DFT results

compound & space group & case & theory & remark & result \\
\hline
ordered Mg0.5Hg0.5Te & No. 15 & - & SCAN+rVV10 & doubtful & mean electron mass 0.36 m_e \\
AlGaO2Sr6 & No. 123 & P4/mmm configuration, 67% heteroatomic pairs & HISS & doubtful: it includes the strain energy of another functional's geometry & energy relative to the Fm-3m order -0.115 meV/atom \\